Computed values

Cd₂AsP (space group P2₁/c, no. 14) was studied in HSE, where its calculated minimum direct energy gap equals 1.07 eV and its mass per unit volume equals 6.03 g/cc.